Computed values

SG4 gives La4Cs4Se3STe4 (R3m) an enthalpy of mixing ΔH_mix from the R3m end members LaCsSeTe and LaCsSTe of 0.955 meV/atom.